α-cristobalite SiO2(101) with 4.9 single silanols per nm², etch step (*O)3SiH + H2O(g) → (*O)3Si(OH) + H2(g) (H2O replacing H), 1.63 nm² cell
functional: r2SCAN+rVV10
Si-O distance at the transition state (a bond that the reaction forms): 1.86 Å
H-H distance at the transition state (a bond that the reaction forms): 1.09 Å
scissile O–H bond length in the transition structure: 1.16 Å
scissile Si–H bond length in the transition structure: 1.69 Å
lower bound on the imaginary frequency of the transition state: 1231 cm⁻¹

Si(110) surface with each topmost Si atom bonded to one H atom, etch step (*Si)(*SiH)2Si(OH) + H2O(g) + H2O(g) → (*Si)(*SiH)Si(OH)2 + *SiH2 + H2O(g) (H2O breaking the Si-Si chain bond, with a second H2O as the proton's relay), simulation cell of 1.25 nm²
functional: r2SCAN+rVV10
Si-O distance at the transition state (a bond that the reaction forms): 1.73 Å
O-H distance at the transition state (a bond that the reaction forms): 1.03 Å
Si-H distance at the transition state (a bond that the reaction forms): 1.88 Å
O-H distance at the transition state (a bond that the reaction breaks, shorter of two): 1.18 Å
O-H distance at the transition state (a bond that the reaction breaks, longer of two): 1.55 Å
scissile Si–Si bond length in the transition-state geometry: 2.96 Å

unpassivated a-Al2O3 slab without adsorbates, reaction SiMe3(NMe2) → SiMe3* + NMe2* (SiMe3(NMe2) = (dimethylamino)trimethylsilane), A = 1.11 nm² per cell
functional: r2SCAN+rVV10
remark: one patch of a glass that a learned potential made
d_TS(Si–O) of the bond formed in the reaction: 1.88 Å
d_TS(N–Al) of the bond formed in the reaction: 1.88 Å
d_TS(Si–N) of the bond cleaved in the reaction: 2.09 Å
lower bound on the imaginary frequency of the transition state: 52 cm⁻¹
ZPE(TS) − ZPE(separated reactants): 0.07 eV

Si0.5Ge0.5(100)-(2×1):H (one H per dimer atom), etch step (*Ge)Si(OH)3 + H2O(g) → *GeH + Si(OH)4(g) (H2O breaking the last Si-Ge back bond; once the site has reacted with 2 H2O), Si center with bond distances of 1.63, 1.64 and 1.64 Å to O and 2.39 Å to Ge before reaction, 2.39 Å bond cleaved, 1.22 nm² simulation cell
functional: r2SCAN+rVV10
remark: one random arrangement of the alloy
Si-O distance at the transition state (a bond that the reaction forms): 1.90 Å
Ge-H distance at the transition state (a bond that the reaction forms): 3.12 Å
scissile O–H bond length in the transition structure: 1.00 Å
scissile Si–Ge bond length in the transition structure: 2.78 Å